Simulation summary

At the GFN1-xTB (tight binding) level, TiSi4C5 in I-4m2 shows a directionally averaged hole effective mass (harmonic mean) of 1.066 m_e. According to rVV10, triclinic N₂IBrCl₂ in P-1 has a directionally averaged hole effective mass (harmonic mean) of 1.289 m_e, an isotropic shear modulus μ (Hill approximation) of 4.43 GPa, a modulus of elasticity (Hill average) of 11.37 GPa, a mixing enthalpy with respect to P-1 NBrCl and P-1 NICl of 0.843 meV per atom and a ν_VRH of 0.284.